GGA-PBE gives the (11-20) surface of WMo2CrN4 [P-3m1] (4.2 Å film) (remark: doubtful) a calculated band gap of 0.00 eV.
DFT-LDA predicts that a Ta4InTe4Se4(001) slab [F-43m] (16.8 Å slab) has a calculated band gap of 0.00 eV.